Pb3Zr2TiO9 (Pm) by MACE-MPA-0+D3(BJ) (machine-learned potential) -> formation energy per atom -2.59 eV per atom
Zn3S2Se (C222, orthorhombic) by PBE+D4 -> formation energy per atom -0.67 eV per atom
RuZrSr2O6 (P4/mmm, tetragonal) by r2SCAN meta-GGA (remark: not the ground state) -> formation energy per atom -2.82 eV per atom
ordered In0.5Ga0.5N (P3m1, trigonal) by GGA-PBEsol -> formation energy per atom -0.22 eV per atom
Zr4HfCN4 (R3m) by MACE-MPA-0 (machine-learned potential) -> formation energy per atom -1.62 eV per atom
Al4AgNi2Cu (P4/mmm, tetragonal) by DFT-LDA -> formation energy per atom -0.40 eV per atom
NbTi3 (Amm2, orthorhombic) by GGA-PBEsol (remark: doubtful: it includes the strain energy of another functional's geometry) -> formation energy per atom 0.06 eV per atom
NbZr2TaSi4 (Pmmm, orthorhombic) by GGA-PBE (remark: doubtful: it includes the strain energy of another functional's geometry) -> formation energy per atom -0.39 eV per atom
Co7Mo4Ti2 (R3m, rhombohedral) by PW91 (remark: doubtful: it includes the strain energy of another functional's geometry) -> formation energy per atom -0.12 eV per atom
FeNiTi2O6 (R3) by GGA-PBE -> formation energy per atom -2.15 eV per atom
Ru3NiSi4 (R3) by GGA-PBEsol -> formation energy per atom -0.65 eV per atom
Mg2Zn2S3Se (P3m1) by GGA-PBE -> formation energy per atom -1.08 eV per atom
BaAs2 (P6/mmm, hexagonal) by PW91 -> formation energy per atom -0.78 eV per atom
TiMg2SiO6 (R-3, rhombohedral), R-3 ordering, 0% unlike pairs by DFT-LDA (remark: doubtful: it includes the strain energy of another functional's geometry) -> formation energy per atom -3.17 eV per atom
MoVN2 (P-3m1, trigonal) by r2SCAN meta-GGA -> formation energy per atom -0.91 eV per atom
Mn2ScLaO6 (P-3m1, trigonal) by GGA-PBEsol -> formation energy per atom -2.58 eV per atom